Simulation summary

At the PBEsol on r2SCAN+rVV10 geometries level, an unsupported (101) nanosheet comprising 2 cationic layers of t-Hf0.5Zr0.5O2 (P42/nmc) (indexing cell 3.6 × 3.6 × 5.2 Å, alternate-plane Hf/Zr order, substitution per face: 4 × (2 F for one O) per 45 Å²) (remark: not checked against measurements; the film left that phase as it relaxed, and what it became depends on the search; the phase may yet survive in DFT) shows a surface excess energy per unit area, averaged over the top and bottom surfaces and referenced to the crystal and free HF and H2O at 0 K of -1.100 J m-2, an energy with respect to the bulk monoclinic (P21/c) phase and isolated HF and H2O molecules at 0 K of -667.0 meV per cation, a reaction energy relative to the bare film per O replaced by 2 F, consuming HF and releasing H2O (negative if favorable) of -1.589 eV and an absolute value of the vacuum-level discontinuity across the film of 0.00 eV.
At the LDA on r2SCAN+rVV10 geometries level, a free-standing (001) film of 2 cation layers cut from tetragonal (P42/nmc) ZrO2 (indexed on a 3.6 × 3.6 × 5.2 Å cell, with 2 H2O taken up on each face per 26 Å² cell) (remark: not checked against measurements; the film left that phase as it relaxed, and what it became depends on the search) shows a surface excess energy per unit area relative to the parent crystal and gaseous H2O at 0 K, averaged over both sides of -0.643 J m-2 and a formation energy relative to monoclinic P21/c bulk and gas-phase H2O at 0 K of -464.0 meV per cation.
At the one-shot HSE06 on r2SCAN+rVV10 orbitals and geometries level, a free-standing (101) film of 6 cation layers cut from polar orthorhombic (Pmn21) HfO2 (indexed on a 3.4 × 5.1 × 3.8 Å cell, 1×2 cell, with 1 × (O²⁻ added on the positive face and O²⁻ taken off on the negative face) per 52 Å² cell) (remark: not checked against measurements; includes the effect of the field from its faces' net charge; it may have no barrier to the lower form; only metastable) shows a surface excess energy per unit area relative to the parent crystal, averaged over both sides of 1.743 J m-2 and an energy difference E − E_m (m: bulk monoclinic P21/c phase) of 610.2 meV per cation.